DFT results

SCAN run on Si3GeSn2 in Imm2, no. 44, +1.6% uniaxial strain along [001], other dimensions held finished: calculated E_gap = 0.00 eV